At the HSE06 (relaxed in HSE06) level, N on O's site in amorphous InGaZnO4 (at an O site originally bonded to Ga at 1.92 Å, Zn at 1.94 Å, Zn at 1.99 Å, Zn at 2.06 Å) (remark: a learned potential made the glass; not checked against measurements, and a related check on crystals missed; one site in one model) shows a (+/0) CTL below the CBM of 1.07 eV, a (0/-) CTL below the CBM of 1.38 eV, a (+/-) CTL above the VBM of 1.30 eV, a (+/0) CTL above the VBM of 1.45 eV and a (0/-) CTL above the VBM of 1.14 eV.
According to HISS, the N-for-O substitution in amorphous In-Ga oxide with 1 In to every 5 Ga (at an O site originally bonded to Ga at 1.85 Å, Ga at 1.90 Å, Ga at 1.91 Å) (remark: a learned potential made the glass; not checked against measurements, and a related check on crystals missed; a single hole may be bound too weakly; one site in one model) has a (+/0) CTL below the CBM of 1.91 eV, a (0/-) CTL below the CBM of 2.31 eV, a (+/0) CTL above the VBM of 2.36 eV and a (0/-) CTL above the VBM of 1.96 eV.
According to r2SCAN+rVV10, C on B's site beside P on N's site in free-standing monolayer h-BN (remark: the conduction band edge is a weakly bound state; such values missed their lab check) has a (+/0) CTL below the CBM of 3.26 eV and a (0/-) CTL below the CBM of 0.20 eV.
At the r²SCAN level, V_O in amorphous In-Ga-Zn-O (In:Ga:Zn = 2:1:2 at. ratio) (161-atom sample no. 5) (remark: a learned potential made the glass; not checked against measurements; the RPA puts such levels lower in energy; corrected for the glass's own relaxation) shows a +2/0 transition level depth below the conduction band edge, from the global-minimum site of each charge state of -0.61 eV.
At the r²SCAN level, N on O's site in amorphous In-Ga-Zn oxide (In:Ga:Zn = 3:1:1) (at an O site originally bonded to Zn at 1.96 Å, Zn at 2.06 Å, In at 2.08 Å, Zn at 2.14 Å) (remark: a learned potential made the glass; not checked against measurements, and a related check on crystals missed; a single hole may be bound too weakly; one site in one model; in a larger cell the conduction band may take its electrons) shows a (0/-) CTL below the CBM of -0.14 eV and a (0/-) CTL above the VBM of 1.45 eV.
At the HSE06 (relaxed in HSE06) level, the N-for-O substitution in amorphous In-Zn oxide with 1 In to every 5 Zn (at an O site originally bonded to Zn at 2.00 Å, Zn at 2.11 Å, In at 2.15 Å, In at 2.21 Å) (remark: a learned potential made the glass; not checked against measurements, and a related check on crystals missed; one site in one model) shows a (+/0) CTL below the CBM of 0.27 eV, a (0/-) CTL below the CBM of 0.52 eV, a (+/-) CTL above the VBM of 1.82 eV, a (+/0) CTL above the VBM of 1.95 eV and a (0/-) CTL above the VBM of 1.70 eV.
According to HISS, interstitial O in amorphous In-Ga-Zn oxide (In:Ga:Zn = 2:3:1) (at a site where it rests at charge 0 as a peroxide ion, with O bonded to Ga at 1.91 Å, In at 2.13 Å, and O bonded to Zn at 2.05 Å, In at 2.25 Å, In at 2.62 Å) (remark: a learned potential made the glass; not checked against measurements, and a related check on crystals missed; a single hole may be bound too weakly; one site in one model) has a (0/-) CTL below the CBM of 1.06 eV, a (-/2-) CTL below the CBM of 1.74 eV, a (0/-) CTL above the VBM of 2.38 eV and a (-/2-) CTL above the VBM of 1.71 eV.